Compound; Space group; Method; Result
NbIr3; #194; GGA-PBEsol; "elastic stiffness coefficient c33 696.3 GPa; elastic stiffness coefficient c44 180.2 GPa; polycrystalline Poisson's ratio ν (Hill average) 0.251; polycrystalline longitudinal sound velocity 5.716 km s⁻¹; transverse sound velocity v_t of the polycrystalline aggregate 3.297 km s⁻¹; Θ_D (elastic) 445.7 K"
Y3Pt2Ni; #123; HSE; "elastic stiffness coefficient c33 179.4 GPa; elastic stiffness coefficient c44 36.04 GPa; polycrystalline Poisson's ratio ν (Hill average) 0.319"
Cr2WMoN4; #187; r²SCAN; "elastic stiffness coefficient c33 779.0 GPa; elastic stiffness coefficient c44 235.6 GPa; polycrystalline Poisson's ratio ν (Hill average) 0.236; polycrystalline longitudinal sound velocity 8.224 km s⁻¹; transverse sound velocity v_t of the polycrystalline aggregate 4.833 km s⁻¹; Θ_D (elastic) 762.3 K"
Y2RhZn6; #164; GGA-PBEsol; "elastic stiffness coefficient c33 134.3 GPa; elastic stiffness coefficient c44 42.14 GPa; polycrystalline Poisson's ratio ν (Hill average) 0.379; polycrystalline longitudinal sound velocity 4.232 km s⁻¹; transverse sound velocity v_t of the polycrystalline aggregate 1.866 km s⁻¹; Θ_D (elastic) 244.0 K"
Hf2Nb2Ti3C7; #166; GGA-PBEsol; "elastic stiffness coefficient c33 518.1 GPa; elastic stiffness coefficient c44 213.2 GPa; polycrystalline Poisson's ratio ν (Hill average) 0.204"
Y3PtGa3Sn2; #189; GGA-PBEsol; "elastic stiffness coefficient c33 155.7 GPa; elastic stiffness coefficient c44 57.51 GPa; polycrystalline Poisson's ratio ν (Hill average) 0.316; polycrystalline longitudinal sound velocity 3.923 km s⁻¹; transverse sound velocity v_t of the polycrystalline aggregate 2.036 km s⁻¹; Θ_D (elastic) 244.1 K"
Ag3AuSe2; R32; GGA-PBEsol; "elastic stiffness coefficient c33 180.7 GPa; elastic stiffness coefficient c44 7.15 GPa; polycrystalline Poisson's ratio ν (Hill average) 0.425; polycrystalline longitudinal sound velocity 3.101 km s⁻¹; transverse sound velocity v_t of the polycrystalline aggregate 1.122 km s⁻¹; Θ_D (elastic) 136.8 K"
Ir3Sn4; R-3m; GGA-PBEsol; "elastic stiffness coefficient c33 245.3 GPa; elastic stiffness coefficient c44 83.88 GPa; polycrystalline Poisson's ratio ν (Hill average) 0.337; polycrystalline longitudinal sound velocity 4.257 km s⁻¹; transverse sound velocity v_t of the polycrystalline aggregate 2.110 km s⁻¹; Θ_D (elastic) 259.2 K"
TaTi2WMo2; #123; GGA-PBEsol; "elastic stiffness coefficient c33 279.6 GPa; elastic stiffness coefficient c44 35.39 GPa; mixing energy relative to TaW3Mo2 and TaTi3Mo2 in the P4/mmm structure 23.34 meV/atom; polycrystalline Poisson's ratio ν (Hill average) 0.396; polycrystalline longitudinal sound velocity 4.860 km s⁻¹; transverse sound velocity v_t of the polycrystalline aggregate 2.016 km s⁻¹"
Y3ScC2Se2; #156; GGA-PBEsol; "elastic stiffness coefficient c33 222.4 GPa; elastic stiffness coefficient c44 78.48 GPa; polycrystalline Poisson's ratio ν (Hill average) 0.227; polycrystalline longitudinal sound velocity 6.131 km s⁻¹; transverse sound velocity v_t of the polycrystalline aggregate 3.646 km s⁻¹; Θ_D (elastic) 452.7 K"
Ba2PtGa; #160; GGA-PBEsol; "elastic stiffness coefficient c33 15.75 GPa; elastic stiffness coefficient c44 2.96 GPa; polycrystalline Poisson's ratio ν (Hill average) 0.335; polycrystalline longitudinal sound velocity 2.089 km s⁻¹; transverse sound velocity v_t of the polycrystalline aggregate 1.040 km s⁻¹; Θ_D (elastic) 104.7 K"
RuIr5Ga4; #123; GGA-PBEsol; "elastic stiffness coefficient c33 296.8 GPa; elastic stiffness coefficient c44 98.29 GPa; polycrystalline Poisson's ratio ν (Hill average) 0.341; polycrystalline longitudinal sound velocity 4.893 km s⁻¹; transverse sound velocity v_t of the polycrystalline aggregate 2.406 km s⁻¹; Θ_D (elastic) 335.4 K"
Hf4CN3; #123; GGA-PBEsol; "elastic stiffness coefficient c33 609.7 GPa; elastic stiffness coefficient c44 145.3 GPa; polycrystalline Poisson's ratio ν (Hill average) 0.230; polycrystalline longitudinal sound velocity 6.133 km s⁻¹; transverse sound velocity v_t of the polycrystalline aggregate 3.631 km s⁻¹; Θ_D (elastic) 528.7 K"
Hf10Ga6C; #162; GGA-PBEsol; "elastic stiffness coefficient c33 202.8 GPa; elastic stiffness coefficient c44 78.68 GPa; polycrystalline Poisson's ratio ν (Hill average) 0.259; polycrystalline longitudinal sound velocity 4.433 km s⁻¹; transverse sound velocity v_t of the polycrystalline aggregate 2.528 km s⁻¹; Θ_D (elastic) 319.2 K"
MgHgSi2P4; #82; LDA; "elastic stiffness coefficient c33 111.9 GPa; elastic stiffness coefficient c44 52.41 GPa; polycrystalline Poisson's ratio ν (Hill average) 0.307; polycrystalline longitudinal sound velocity 5.837 km s⁻¹; transverse sound velocity v_t of the polycrystalline aggregate 3.082 km s⁻¹; Θ_D (elastic) 375.6 K"
Sc4IrNi2; R-3m; GGA-PBEsol; "elastic stiffness coefficient c33 146.5 GPa; elastic stiffness coefficient c44 62.96 GPa; polycrystalline Poisson's ratio ν (Hill average) 0.291; polycrystalline longitudinal sound velocity 5.039 km s⁻¹; transverse sound velocity v_t of the polycrystalline aggregate 2.735 km s⁻¹; Θ_D (elastic) 350.6 K"